DFT results

amorphous Ga-Zn oxide (Ga:Zn = 1:1), O atom (of a hydroxyl; neighbours Ga at 1.83 Å (which has 4 O), Zn at 2.00 Å (4 O); H at 1.035 Å; 1.04 Å from the defect) at interstitial H (charge +1; as a hydroxyl; nearest metals Ga at 2.3 Å, Zn at 2.3 Å, Ga at 2.4 Å, Ga at 2.6 Å and Zn at 2.8 Å) by HSE06 ΔSCF on r2SCAN geometries (remark: a learned potential made the glass; without the cell's charged background, about 0.2 eV higher per unit of positive charge) -> XPS chemical shift ΔE_b of the O 1s level relative to its mean in the defect-free film 1.08 eV
amorphous 1:2:1 indium-gallium-zinc oxide, random atom, without defects by r2SCAN ΔSCF (remark: not checked against measurements; a learned potential made the glass) -> O 1s BE shift vs. the defect-free film's O mean (highest of 32 sites) 0.93 eV, O 1s ΔBE spread (1σ over 32 sites) 0.43 eV, mean core-level binding-energy shift ΔE_B of O 1s (3 sites bonded to 2 Ga and 1 Zn, zero at the O average of the defect-free film) 0.05 eV, mean core-level binding-energy shift ΔE_B of O 1s (4 sites bonded to 2 In and 1 Ga, zero at the O average of the defect-free film) -0.31 eV, avg. ΔBE(O 1s) (4 sites bonded to 2 In + 1 Ga + 1 Zn, vs. mean O BE of the defect-free film) -0.02 eV, mean core-level binding-energy shift ΔE_B of O 1s (5 sites bonded to 1 In and 2 Ga, zero at the O average of the defect-free film) 0.28 eV
bixbyite indium oxide, complex formed by a Hf substitutional on In and an In vacancy, charge -2, on the In site with 6 O at 2.18 Å and the In site with 6 O at 2.13 to 2.23 Å, atom: O with 3 In at 2.04 to 2.13 Å, 2.5 Å from the defect by r2SCAN ΔSCF (remark: such values missed their lab check) -> ΔE_B(O 1s) relative to the perfect crystal -1.50 eV, initial-state term of ΔE_B(O 1s) (defective minus perfect crystal) -1.60 eV, core-hole screening component of the oxygen 1s XPS chemical shift vs. the defect-free crystal 0.10 eV
amorphous 3:1:2 indium-gallium-zinc oxide, O atom (neighbours Zn at 2.04 Å (which has 4 O), In at 2.07 Å (6 O), In at 2.24 Å (5 O), In at 2.29 Å (5 O); 2.71 Å from the defect) at an O vacancy (charge 0; the missing O was bonded to 3 In; nearest metals In at 1.3 Å, In at 1.9 Å, In at 2.6 Å, In at 3.6 Å and Zn at 3.8 Å) by HSE06 ΔSCF on r2SCAN geometries (remark: not checked against measurements; a learned potential made the glass) -> XPS chemical shift ΔE_b of the O 1s level relative to its mean in the defect-free film -0.20 eV
quartz (silica) (P3_221), complex formed by a S substitutional on O and a Sn substitutional on Si, charge 0, atom: O with 1 Si at 1.62 Å and 1 Sn at 1.92 Å, 1.9 Å from the defect by r2SCAN ΔSCF (remark: such values missed their lab check) -> ΔE_B(O 1s) relative to the perfect crystal -0.65 eV, initial-state term of ΔE_B(O 1s) (defective minus perfect crystal) 0.04 eV, core-hole screening component of the oxygen 1s XPS chemical shift vs. the defect-free crystal -0.69 eV
amorphous Ga2O3, O atom (neighbours Ga at 1.77 Å (which has 4 O), Ga at 1.94 Å (3 O), Ga at 1.95 Å (6 O); 3.23 Å from the defect) at an O vacancy (charge 0; the missing O was bonded to 3 Ga; nearest metals Ga at 1.7 Å, Ga at 1.9 Å, Ga at 3.1 Å, Ga at 3.2 Å and Ga at 3.7 Å) by LAK ΔSCF on r2SCAN geometries (remark: not checked against measurements; a learned potential made the glass; includes a lasting rearrangement of the glass) -> XPS chemical shift ΔE_b of the O 1s level relative to its mean in the defect-free film -0.88 eV
amorphous In-Ga-Zn oxide (In:Ga:Zn = 2:2:1), O atom (neighbours Ga at 1.89 Å (which has 4 O), In at 2.13 Å (5 O), In at 2.27 Å (5 O), In at 2.32 Å (5 O)), defect-free, quenched sample 7 by LAK ΔSCF on r2SCAN geometries (remark: not checked against measurements; a learned potential made the glass) -> XPS chemical shift ΔE_b of the O 1s level relative to its mean in the defect-free film 0.34 eV
SiO2/4H-SiC (polar faces), O atom (bonded to 2 Si at 1.61 to 1.67 Å with an angle of 118°; 1.7 Å from the defect's centre; 3.0 Å into the amorphous SiO2 from the interface at the Si face (0001) of 4H-SiC) at a Si dangling bond (backed by three O) (charge 0; spin moment 1 μB; 4.6 Å into the amorphous SiO2 from the interface at the Si face (0001) of 4H-SiC) in a stack by r2SCAN ΔSCF on HSE06 geometries (remark: atoms' shifts narrowly missed their lab check; one small model of the interface; the mean of any spin-split line) -> O 1s binding energy shift relative to the average inside the defect-free amorphous SiO2 -0.31 eV
Ru(0001) with one hcp-bound O atom per four top-layer Ru atoms (2×2 periodicity), O atom (bonded to O, and to Ru of the surface) of intact adsorbed O2, adsorbed at an areal density of 0.99/nm² by RPBE ΔSCF on r2SCAN+rVV10 geometries (remark: not checked against measurements; at best metastable, as a reacted form is lower) -> O 1s BE shift from O with 2 bonded H neighbors in H2O vapor (WF of the adsorbate-free surface added) -4.44 eV
Mo(110) slab with a p(2×1) array of O adatoms in threefold-coordinated hollows (½ monolayer), O atom (in C5MoO5; bonded to C, and to Mo of the surface; O-C 1.18 Å, O-surface Mo 2.46 Å) of reacted Mo(CO)6 (split into C5MoO5 (on Mo and O) and CO (on Mo)), adsorbed at an areal density of 0.89/nm² by PBEsol ΔSCF on r2SCAN+rVV10 geometries (remark: not checked against measurements; other products may be lower) -> O 1s XPS chemical shift (work function of the adsorbate-free surface added) from O bound to C in gas-phase molybdenum hexacarbonyl -2.64 eV
amorphous 2:1:2 indium-gallium-zinc oxide, O atom (neighbours Ga at 1.91 Å (which has 5 O), In at 2.04 Å (5 O), In at 2.19 Å (6 O); 3.23 Å from the defect) at an O vacancy holding one H (charge -1; as H on metal; the missing O was bonded to 3 In; nearest metals In at 2.1 Å, In at 2.1 Å, In at 2.2 Å, Ga at 3.3 Å and In at 3.3 Å) by LAK ΔSCF on r2SCAN geometries (remark: not checked against measurements; a learned potential made the glass; metals trap two of the electrons, and in HSE06 such forms are almost never as stable as charge +1; without the cell's charged background, about 0.2 eV higher per unit of positive charge) -> XPS chemical shift ΔE_b of the O 1s level relative to its mean in the defect-free film -0.94 eV
Ga-Zn-O in the amorphous phase (Ga:Zn at. ratio 1:5), O atom (neighbours Ga at 1.90 Å (which has 4 O), Zn at 1.96 Å (4 O), Zn at 2.04 Å (4 O), Zn at 2.05 Å (4 O); 2.46 Å from the defect) at interstitial H (charge -1; as H on metal; nearest metals Ga at 1.6 Å, Zn at 2.0 Å, Zn at 2.8 Å, Zn at 2.9 Å and Zn at 3.1 Å) by r2SCAN ΔSCF (remark: not checked against measurements; a learned potential made the glass; usually not the lowest form at this charge; includes a lasting rearrangement of the glass; without the cell's charged background, about 0.2 eV higher per unit of positive charge) -> XPS chemical shift ΔE_b of the O 1s level relative to its mean in the defect-free film 0.15 eV
HfO2 on Ga-terminated GaAs(001), O atom (bonded to 4 Hf at 2.07 to 2.27 Å; 6.0 Å into the amorphous HfO2 from the interface) in a stack by PBEsol ΔSCF on HSE06 geometries (remark: atoms' shifts narrowly missed their lab check; one small model of the interface) -> O 1s binding energy shift relative to the average inside the amorphous HfO2 0.56 eV, initial-state O 1s CLS (vs. a-HfO2 interior average) 0.48 eV, final-state part of the O 1s CLS (vs. a-HfO2 interior mean) 0.08 eV
o-Hf0.5Zr0.5O2(100) on a-Al2O3, O atom (bonded to 2 Al at 1.77 to 1.94 Å, 1 Zr at 2.13 Å and 1 Hf at 2.33 Å; 0.1 Å into the amorphous Al2O3 from the interface) in a stack by PBEsol ΔSCF on HSE06 geometries (remark: atoms' shifts narrowly missed their lab check; one small model of the interface; the alloy is an ordered stand-in; includes this model's interface dipole) -> O 1s binding energy shift with respect to the average peak position within the orthorhombic Hf0.5Zr0.5O2 0.27 eV, initial-state part of the O 1s shift (relative to the mean line inside the orthorhombic Hf0.5Zr0.5O2) -0.33 eV, final-state (screening) part of the O 1s shift (relative to the mean line inside the orthorhombic Hf0.5Zr0.5O2) 0.60 eV
reduced-density amorphous InGaZnO4 (ρ = 4.75 g cm⁻³), O atom (neighbours Ga at 1.82 Å (which has 4 O), Zn at 1.94 Å (4 O), In at 2.04 Å (4 O)), defect-free, melt-quenched sample 2 by LAK ΔSCF on r2SCAN geometries (remark: not checked against measurements; a learned potential made the glass) -> XPS chemical shift ΔE_b of the O 1s level relative to its mean in the defect-free film -0.14 eV
amorphous 5:1:3 indium-gallium-zinc oxide, O atom (neighbours Ga at 1.84 Å (which has 4 O), Ga at 1.91 Å (3 O), In at 2.16 Å (6 O); 3.09 Å from the defect) at an O vacancy (charge 0; the missing O was bonded to 2 In, 1 Ga and 1 Zn; nearest metals Ga at 1.7 Å, Zn at 1.7 Å, In at 2.5 Å, In at 3.0 Å and Ga at 3.5 Å) by HSE06 ΔSCF on r2SCAN geometries (remark: not checked against measurements; a learned potential made the glass) -> XPS chemical shift ΔE_b of the O 1s level relative to its mean in the defect-free film -0.25 eV